Simulation summary

Crystal & Space group & Theory & Remark & Formation energy [eV/atom] \\
\hline
CaY$_2$Se$_4$ & Fd$\bar{3}$m & MACE-MPA-0+D3(BJ) (machine-learned potential) & - & -1.90 \\
TiSiO4 & I41md & DFT-LDA & doubtful: it includes the strain energy of another functional's geometry & -3.14 \\
ZnCu$_3$O$_4$ & Pmmm & LAK & doubtful: it includes the strain energy of another functional's geometry & -0.90 \\
Cs4SnGeI12 & R-3m & DFT-LDA & doubtful: it includes the strain energy of another functional's geometry & -1.23 \\
TiZrCaBaO$_6$ & F$\bar{4}$3m & r²SCAN & - & -3.48 \\
Cd$_3$MgS$_2$Te$_2$ & R3m & GGA-PBE & doubtful: it includes the strain energy of another functional's geometry & -0.61 \\
TiZrSe$_4$ & P2/m & PET-MAD-S 1.6 (machine-learned potential) & doubtful: it includes the strain energy of another functional's geometry & -1.39 \\
Hg$_2$ZnS$_2$Se & P1 & GGA-PBEsol & - & -0.38 \\